PBE+D3(BJ) gives CaSe2 in I4/mmm (uniaxial [001] strain of +3%, laterally clamped) a frequency of the lowest Γ-point optical mode (negative values denote imaginary frequencies) of 35.14 cm-1.

PET-MAD-S 1.6 (machine-learned potential) predicts that Ir2Pd2AlAs in P4mm has a frequency of the lowest Γ-point optical mode (negative values denote imaginary frequencies) of 52.34 cm-1.

DFT (PBEsol) gives NaLaZr2O6 in Imm2 a frequency of the lowest Γ-point optical mode (negative values denote imaginary frequencies) of -46.04 cm-1, an average ε∞ of 4.840 and a zero-frequency electronic refractive index (directional average) of 2.200.

rigid-ion Morse (force field) predicts that cubic perovskite BaTiO3 (-1.6% (001) biaxial strain) has a frequency of the lowest Γ-point optical mode (negative values denote imaginary frequencies) of 194.6 cm-1.

DFT (PBE) predicts that InAlAsSb in R3m (-1.2% (0001) biaxial strain) has a frequency of the lowest Γ-point optical mode (negative values denote imaginary frequencies) of 45.40 cm-1.

DFT (PBE) predicts that RhAgCd2 in Fm-3m (on the lattice of AuAgCd2) has a frequency of the lowest Γ-point optical mode (negative values denote imaginary frequencies) of 69.75 cm-1.

PET-OMAD-S (machine-learned potential) gives Sc2InN3 in Immm ([100], [010] shear strain component = +6.75%) a frequency of the lowest Γ-point optical mode (negative values denote imaginary frequencies) of 140.9 cm-1.

PET-OMat-S (machine-learned potential) predicts that Ti2AlAs3 in P-6m2 has a frequency of the lowest Γ-point optical mode (negative values denote imaginary frequencies) of 85.24 cm-1.

PET-OMat-S (machine-learned potential) predicts that HfZrSi3 in Cc has a frequency of the lowest Γ-point optical mode (negative values denote imaginary frequencies) of 87.56 cm-1.

DFT (PBEsol) predicts that cubic BaZrO3 has a frequency of the lowest Γ-point optical mode (negative values denote imaginary frequencies) of 88.74 cm-1, an average ε∞ of 4.934, a zero-frequency electronic refractive index (directional average) of 2.221 and a refractive index difference ne − no of 0.000. When it is measured, the electronic permittivity is 4.

CHGNet 0.3.0+D3(BJ) (machine-learned potential) gives Ta2O5 in P2_1/m a frequency of the lowest Γ-point optical mode (negative values denote imaginary frequencies) of 69.46 cm-1.

DFT (PBEsol) predicts that Al2O3 in R3m has a frequency of the lowest Γ-point optical mode (negative values denote imaginary frequencies) of 227.8 cm-1.